## Ag2CsF3 in No. 71
DFT-PBEsol results
formation enthalpy: -1.5 eV/atom

## V3Se2 in I4/mmm
RPA@r2SCAN results
remark: doubtful: it includes the strain energy of another functional's geometry
formation enthalpy: -0.6 eV/atom

## ZnMoO4 in C2/c
DFT-r2SCAN results
formation enthalpy: -1.9 eV/atom
lab value: ZnMoO4 (P-1): formation enthalpy = -1139.7 kJ/mol

## Cu2AgSbTe4 in No. 121
DFT-PBEsol results
formation enthalpy: 0.0 eV/atom

## BiCoS in No. 31
MS2 results
remark: doubtful: it includes the strain energy of another functional's geometry
formation enthalpy: -0.3 eV/atom

## Mn3SnAs in P-4m2
DFT-PBEsol results
formation enthalpy: 0.3 eV/atom

## Pd4Eu2AsP3 in No. 38
DFT-HSE06 results
formation enthalpy: -1.0 eV/atom

## In2Pd3W in No. 123
DFT-HSE06 results
formation enthalpy: -0.3 eV/atom